Simulation summary

Compound & Space group & Case & Method & Remark & CBM depth below vacuum [eV] \\
\hline
Bi4In2Ba3 & - & (010)-oriented film, thickness ≈ 7 Å, indices referred to the ordered cell, Ga substituted for the outermost In & WC & - & 3.09 \\
Al3B2As5 & R3m & (11-20) facet, 7.5 Å thick & r²SCAN+D3(BJ)-ATM & - & 4.31 \\
SrPuO4 & R-3m & (11-20) surface, 3.9 Å film & DFT-PBEsol & - & 3.48 \\
orthorhombic yttrium nickelate perovskite & - & (001) facet, 5.1 Å thick & DFT (LDA) & - & 5.56 \\
TaMoReSe6 & - & Br substituting for Se (next to 1 Mo and 2 Re) in a sheet, 1 in 18 & DFT (LDA) & doubtful & 4.31 \\
HfZr2TiS8 & Pm & sheet, 1 layer & r²SCAN+rVV10 & - & 5.59 \\
Ga4NP2As & P3m1 & (11-20) surface, 5.6 Å film & HLE17 & - & 4.94 \\
AgTaO3 & P4/mbm & (101) surface, 6.4 Å film & DFT-r2SCAN & - & 3.90 \\
SrInN & P4/nmm & (100) surface, 7.7 Å film & vdW-DF2 & - & 2.81 \\
NaK2I3 & Immm & (100) facet, 9.5 Å thick & DFT-r2SCAN & - & 1.62 \\
dimagnesium silicate (Mg2SiO4) & Fddd & (001) facet, 13.5 Å thick & DFT (LDA) & - & 3.73 \\
GaB2P2Sb & P3m1 & (11-20) facet, 9.0 Å thick & HLE16 & - & 5.23 \\
CrSeBr & - & sheet & DFT-HSE06 & - & 5.43 \\
LiAlP2S6 & - & Pb substituting for P in a sheet, 1 in 8 & optB88-vdW & - & 6.00 \\
EuHBr & P4/nmm & (100) surface, 4.1 Å film & DFT-PBEsol & - & 2.92 \\
VZnO3 & Cmcm & (010) facet, 10.2 Å thick & DFT-PBEsol & - & 4.66 \\